Calculated properties

DFT (r2SCAN) predicts that Cl diffusing interstitially in dimolybdenum carbide (space group Pbcn, no. 60) (rate-limiting saddle for diffusion confined to the (010) plane, Cl bonded to 6 Mo and 4 C, with host C atoms pushed off their ideal sites) has a lowest of the three local vibrational mode energies of Cl (host atoms fixed) of 33 meV, a Cl vibrational energy ħω (middle of three modes, frozen host lattice) of 43 meV and an energy of the highest of the three local vibrational modes of Cl in a frozen host lattice of 47 meV.